With r²SCAN ΔSCF, we obtain for a defect pair of sodium at the zinc position and sodium at the zinc position in cubic ZnS (charge 0, atom: Na with 6 S at 2.59 to 3.24 Å and 3 Zn at 2.90 to 3.00 Å, part of the defect) (remark: such values missed their lab check, which had only other elements) a core-level Na 1s binding-energy shift (relative to Na on Zn's site at charge -1) of 1.57 eV, an initial-state part of the Na 1s shift (relative to Na on Zn's site at charge -1) of 1.56 eV and a final-state (screening) part of the Na 1s shift (relative to Na on Zn's site at charge -1) of 0.01 eV.

With HSE06, we obtain for Ag on Ge's site in rutile GeO2 (P42/mnm) (net spin 0 μB at charge +1 and 1 μB at charge 0, in a metastable form at charge +1) a transition level above valence band (+1/0) of 0.79 eV and a transition level below conduction band (+1/0) of 2.98 eV.

With r2SCAN, we obtain for Zr diffusion along the (11-22)[1-100] symmetric tilt grain boundary in hcp Ru (remark: this method missed its lab check) an energy of the substitutional Zr above the most stable state of Zr there of 0.00 eV and an energy of the pair of substitutional Zr and a vacancy on Ru sites above the most stable state of Zr there of 1.41 eV.

With r2SCAN, we obtain for an O atom (bonded to 1 Ga and 2 Zn; 3.08 Å from the defect) at an O vacancy holding one H (charge +1; as H on metal; the missing O was bonded to 1 Ga and 3 Zn; nearest metals Zn at 1.8 Å, Zn at 1.9 Å, Zn at 2.8 Å, Ga at 3.0 Å and Zn at 3.2 Å) in amorphous ternary oxide containing gallium and zinc in a mole ratio of 1 to 2 (remark: such values missed their lab check; a learned potential made the glass; includes a lasting rearrangement of the glass; the sign means little, as η is near 1) a quadrupole coupling C_Q of ¹⁷O of 3.91 MHz and a field-gradient asymmetry η of 0.90.

With r²SCAN+rVV10, we obtain for antipolar orthorhombic (Pbca) ZrO2 with Ce on 12.5% of the cation sites (clamped to the polar phase's (001) plane at +2% biaxial strain, in its own lowest orientation, one quasi-random Zr28Ce4O64 cell) an effective coordination number of Ce of 6.8, a mean bond length of Ce of 2.284 Å, an effective coordination number of Zr of 6.8, a mean bond length of Zr of 2.167 Å, an effective coordination number of O of 3.4 and a mean bond length of O of 2.176 Å.

With PBEsol, we obtain for Zn at the fcc Cu Σ9 (114)[11̄0] symmetric tilt GB (area per solute atom of 1.08 nm²) (remark: only its sign in r2SCAN was checked against measurements) a Rice-Wang change in the work of separation per solute atom (negative if embrittling) (solute at its most stable site on either fracture surface) of -0.22 eV.

With TASK, we obtain for near-interface Fe_Ga in a-SiO₂/a-InGaZnO₄ (model 2) (at a depth of 4.1 Å in amorphous InGaZnO₄ from interface 1) (remark: one site in one model; one charge is only metastable; the glass itself may hold the carrier; includes a wider rearrangement of the stack; an unsure charge correction) a transition level above valence band of amorphous InGaZnO4 (+2/+1) of -0.30 eV.

With harmonic transition-state theory on r²SCAN+rVV10//rev-vdW-DF2, we obtain for the reaction Ir(acac)(CO)2* + H* → Ir(CO)2* + Hacac* on Ir(211) precovered with 5.5 H per nm² (1.82 nm² cell, Hacac: acetylacetone (enol), acac: acetylacetonate) (remark: the same calculation in rev-vdW-DF2 missed its lab check on clean surfaces' barriers; an adsorbed state may be short-lived; the barrier may be too low, as DFT didn't follow the whole path; DFT didn't follow the whole path; may be too fast, as any rise to the separated fragments isn't counted) a log10 of the forward rate constant in s⁻¹ (200 °C, per site at unit coverages) of -1.1, a log10 of the forward rate constant in s⁻¹ (300 °C, per site at unit coverages) of 1.4 and a log10 of the forward rate constant in s⁻¹ (400 °C, per site at unit coverages) of 3.2.

With RPBE ΔSCF on r²SCAN+rVV10 geometries, we obtain for a surface W atom (bonded to 10 W, and to 2 C of the adsorbate; 0.1 Å above the adsorbate-free surface's top heavy atom; one of 2 alike) beside intact adsorbed benzotriazole on bare (110)-oriented tungsten surface (adsorbed at a surface density of 0.88 × 10¹⁴ per cm²) (remark: its lab check passed, but had no case like this) a core-level W 4f7/2 binding energy (from the Fermi level, calibrated to one measured line) of 31.29 eV and a core-level W 4f7/2 binding-energy shift (relative to the substrate's own line) of -0.10 eV.

Calculations on interstitial zinc (Znᵢ) diffusion in Ti₂N (#136) with RPBE on r²SCAN geometries (remark: not checked against measurements) yield a migration barrier (along [001]) of 0.10 eV, a migration barrier (in all three dimensions) of 2.35 eV and a solution energy at the highest saddle (against bulk Zn) of 4.02 eV.

With r2SCAN, we obtain for a Ga atom (bonded to 5 O; 2.57 Å from the defect) at interstitial H (charge -1; as a hydroxyl; nearest metals Ga at 2.5 Å, Ga at 2.6 Å, In at 2.8 Å, In at 3.0 Å and In at 3.1 Å) in amorphous ternary oxide containing indium and gallium in a mole ratio of 1 to 2 (remark: such values missed their lab check; a learned potential made the glass; metals trap two of the electrons, and in HSE06 such forms are almost never as stable as charge +1; includes a lasting rearrangement of the glass) a quadrupole coupling C_Q of ⁷¹Ga of 26.6 MHz and a field-gradient asymmetry η of 0.56.

Calculations on the reaction CH3CCH3* → CH3CCH2* + H* on Al/Cu-terminated θ-CuAl2(101) with optB88-vdW//rev-vdW-DF2 (remark: the same calculation in rev-vdW-DF2 missed its lab check) yield an activation barrier from the adsorbed reactant of 1.03 eV.

With HSE06, we obtain for a Si vacancy with 4 added H atoms near the HfO₂/Si(001) interface (3.1 Å deep in Si, interface 1, top HfO₂/Si(001) interface) (remark: one site in one model; its depth differs with its charge) a net spin moment (charge state +1) of 1 μB and a largest Hirshfeld spin of one atom, on Si (charge state +1) of 0.49 μB.

Calculations on an O atom (of a hydroxyl; neighbours In at 2.17 Å (which has 5 O), In at 2.26 Å (6 O), Zn at 2.26 Å (5 O); H at 0.971 Å; 0.97 Å from the defect) at interstitial H (charge +1; as a hydroxyl; nearest metals In at 2.6 Å, Zn at 2.7 Å, In at 2.8 Å, Zn at 2.9 Å and In at 3.0 Å) in amorphous In-Ga-Zn oxide (In:Ga:Zn = 1:2:1) with r²SCAN with half a core hole (remark: such values missed their lab check; a learned potential made the glass) yield a shift of the onset of the O K-edge absorption (relative to the same atom without the defect) of 2.48 eV and a shift of the centroid of the O K-edge absorption (relative to the same atom without the defect) of 1.28 eV.

With TASK on r²SCAN geometries, we obtain for InSb:Zn (F-43m, N_Zn = 9.0×10²⁰ cm⁻³, 6.25% of In sites) (periodic dopant array, charge state q = 0, cell fixed to the undoped r2SCAN+rVV10 lattice, no SOC) (remark: not checked against measurements) a number of free holes per dopant of 1.

With r²SCAN on r²SCAN+rVV10 geometries, we obtain for the adsorbed product of the step WCl5 → WCl4* + Cl* on bare Co(0001) (coverage 1.19 per nm²) (remark: the program warned about the relaxation's electronic state; the product may have lower forms) a work function with the adsorbate of 5.18 eV.

With HSE06, we obtain for a defect pair of nitrogen at the oxygen position and hafnium at the silicon position in quartz (SiO₂) (#154) (charge +1, spin 1, about C1 symmetry, nucleus: O with 1 Si at 1.61 Å and 1 Hf at 1.91 Å, 2.78 Å from the atom with the most spin) a net p spin on the atom (in its PAW sphere) of 0.019 electrons.

With rev-vdW-DF2, we obtain for Mo(111) with F at the transition state for inward diffusion (the weakest-bound atom of a 5.8 F atoms/nm² adlayer (3 per cell), others kept on the surface, between its most stable site within 2.15 Å below the surface and that 2.15–4.3 Å deep) a height of F above the clean surface's top atoms of -3.15 Å, a distance from F to the nearest Mo of 2.00 Å, a distance from F to the nearest other F of the layer of 5.46 Å and a Bader charge of F of -0.82 e.

Calculations on (001)-oriented polar orthorhombic Hf₀.₅Zr₀.₅O₂ (space group Pca2_1) between short-circuited titanium-terminated TiN(111) electrodes (8 cation planes thick, ordered alloy, rock-salt TiN strained to fit the film, abrupt single-domain model, polarization counted from cubic fluorite, with W in place of all the outermost cations and 1 O added for each outermost cation at its top interface, polarized toward the top interface, at the interface that the polarization points away from) with r²SCAN+rVV10 (remark: not checked against measurements) yield a distance from the film's outermost cations to the electrode's first plane of 2.81 Å, a buckling of the electrode's first plane of 0.14 Å, a Bader charge of the nearer half of the electrode of 6.26 e/nm², a mean Bader charge of the film's outermost O of -1.40 e and a greatest height of the film's O beyond its outermost cations of 1.71 Å.

With r²SCAN+rVV10, we obtain for the reaction SbCl3(g) → SbCl2* + Cl* (dissociative adsorption) at neighbouring atoms of two dimers in one row (bare Si and bare Si) on otherwise H-covered Si(001)-2×1 (2.36 nm² cell) a zero-point correction to the reaction energy (from the separated reactants to the product) of 0.04 eV.

With r²SCAN+rVV10, we obtain for the reaction Hf(acnac)* + 3 Cl* → Hf vacancy + HfCl3(acnac)(g) (acnac = 4-iminopent-2-en-2-olate) at a top Hf atom (originally bonded to 4 O and 3 Cl) on chlorinated monoclinic HfO₂(1̄11) surface at a Cl coverage of 9.2 nm⁻² (surface area of 1.31 nm² per cell) (remark: not checked against measurements; includes the strain of a crowded layer; may include a rearrangement of the surface) a desorption energy of the etch product of 2.30 eV.

With HSE06, we obtain for iridium at the titanium position in tetragonal SrTiO₃ (#140) (charge +1, spin 1, about C1 symmetry, nucleus: O with 1 Ti at 1.94 Å, 1 Ir at 1.98 Å and 2 Sr at 2.72 to 2.74 Å, 1.98 Å from the atom with the most spin) (remark: some of the distortion may be the host's own) a principal ¹⁷O hyperfine value (smallest in size) of 2.67 MHz, a principal ¹⁷O hyperfine value (middle in size) of 3.44 MHz, a principal ¹⁷O hyperfine value (largest in size) of -8.37 MHz and a core-polarization part of the isotropic ¹⁷O hyperfine coupling of 2.44 MHz.

With PBEsol, we obtain for layered hexagonal (held flat) ZnO with Na on 4.17% of the cation sites and In on 4.17% of the cation sites (stress-free, one quasi-random Zn44Na2In2O48 cell) (remark: the same calculation in HSE06 missed its lab check) a calculated band gap (counting any defect levels) of 0.75 eV.

With r²SCAN on HSE06 geometries, we obtain for a defect pair of carbon at the nitrogen position and antisite boron on the nitrogen sublattice in h-BN (#194) (at the measured lattice, charge 0, spin 1/2, about C1 symmetry, nucleus: B with 2 N at 1.45 to 1.48 Å and 1 C at 1.61 Å, 3.36 Å from the atom with the most spin) (remark: in a test radical the isotropic part was over 25% off the all-electron value) an isotropic ¹¹B hyperfine coupling a of 33.6 MHz and an axial ¹¹B hyperfine coupling b (A∥ = a + 2b) of 3.95 MHz.

With LAK on r²SCAN geometries, we obtain for an O atom (bonded to 2 Ga and 1 Zn; 3.81 Å from the defect) at an O vacancy (charge +2; the missing O was bonded to 4 Zn; nearest metals Zn at 2.4 Å, Zn at 2.8 Å, Zn at 3.0 Å, Zn at 3.1 Å and Ga at 3.6 Å) in amorphous indium gallium zinc oxide with an atomic ratio of In:Ga:Zn = 1:3:6 (remark: such values missed their lab check; a learned potential made the glass; includes a lasting rearrangement of the glass) a quadrupole coupling C_Q of ¹⁷O of 4.78 MHz.

With HSE06, we obtain for a Ge dangling bond (Ge_3≡Ge•) with added Cl near the GeO₂/Ge(001) interface (1.4 Å from interface 2 on the Ge side) (remark: one site in one model) a net spin moment (charge state 0) of 0.00 μB, a length of the Cl atom's shortest bond, to Ge (charge state 0) of 2.180 Å and an intrinsic atomic orbital (IAO) charge of the Cl atom (charge state 0) of -0.21 e.

Calculations on Sr-doped polar orthorhombic Hf₀.₅Zr₀.₅O₂ (Pca2₁) with Sr on 3.12% of cation sites and charge-compensating vacancies on 1.56% of O sites (uniform switching with polar-spacer interchange, (001) film, ε_biax = -2%, one quasirandom Zr₁₆Hf₁₅SrO₆₃ cell) with r2SCAN (remark: not checked against measurements) yield a switching barrier of 64.8 meV per formula unit, an energy of the reversed state relative to the start, with the dopants left in place of 26.3 meV per formula unit and a spontaneous polarization (half the charge switched along c) of 53.7 μC/cm².

Calculations on gaseous Mo(CO)4(PF3) (name: tetracarbonyl(trifluorophosphine)molybdenum) with G0W0@ωB97X-D3(BJ)//ωB97X-D3(BJ) (remark: not checked against measurements) yield a binding energy of occupied level 1 (counted from the highest, with levels of like energy grouped) of 8.4 eV, a binding energy of occupied level 2 (counted from the highest, with levels of like energy grouped) of 8.5 eV, a binding energy of occupied level 3 (counted from the highest, with levels of like energy grouped) of 12.5 eV, a binding energy of occupied level 4 (counted from the highest, with levels of like energy grouped) of 14.0 eV, a binding energy of occupied level 5 (counted from the highest, with levels of like energy grouped) of 14.6 eV and a binding energy of occupied level 6 (counted from the highest, with levels of like energy grouped) of 15.2 eV.

With HSE06 on r²SCAN geometries, we obtain for InAlP₂ (P-4m2) doped with silicon to 6.8×10²⁰ cm⁻³ (6.25% of the indium sites) (periodically doped ordered alloy, neutral impurities, r2SCAN cell parameters from before doping, excluding SOC) (remark: not checked against measurements) a band velocity relative to the undoped band's (corrected for the array's band folding, at the Fermi surface) of 0.98, a spectral weight kept by the unfolded band (at the Fermi surface) of 83 %, a share of the band on Si (at the Fermi surface) of 7.2 % and a share of the band on the replaced atom before doping (at the Fermi surface) of 2.6 %.

Calculations on the recoil ejection of MgF from the surface of F-modified MgO(100) (O → 2 F, 11.4 per nm²), initially bare (outward kick normal to the surface on all of MgF including shared ligands, 4 Mg-F and 1 F-Mg bonds to the surface, Mg 0.45 Å below the highest atom, A = 1.41 nm², T = 0 K) with RPBE on r²SCAN geometries (remark: not checked against measurements) yield a frozen-atom removal energy (to take neutral MgF far away with every atom frozen) of 8.98 eV.

Calculations on a C atom (bonded to 3 H and C; one of 3 alike) of intact adsorbed dicobalt hexacarbonyl tert-butylacetylene on bare (111)-oriented rhodium surface (adsorbed at a surface density of 1.01 × 10¹⁴ per cm²) with r²SCAN ΔSCF on r²SCAN+rVV10 geometries (remark: not checked against measurements; partly dissociated, with a bond stretched by over 18%; at best metastable, as a reacted form is lower; a charge-transfer final state, so the main line may lie higher) yield a core-level C 1s binding-energy shift (relative to C bonded to 3 H and C in gaseous CCTBA, after adding the adsorbate-free surface's work function) of -1.30 eV and a final-state (screening) part of the C 1s shift (relative to C bonded to 3 H and C in gaseous CCTBA, after adding the adsorbate-free surface's work function) of -1.53 eV.

Calculations on a Ga atom (bonded to 4 O; 2.94 Å from the defect) at an O vacancy (charge +2; the missing O was bonded to 1 In and 2 Ga; nearest metals Ga at 1.7 Å, In at 2.4 Å, Ga at 2.9 Å, Ga at 3.0 Å and In at 3.4 Å) in amorphous indium gallium zinc oxide with an atomic ratio of In:Ga:Zn = 3:2:1 with r2SCAN (remark: such values missed their lab check; a learned potential made the glass; includes a lasting rearrangement of the glass; the sign means little, as η is near 1) yield a quadrupole coupling C_Q of ⁷¹Ga of -12.8 MHz and a field-gradient asymmetry η of 0.96.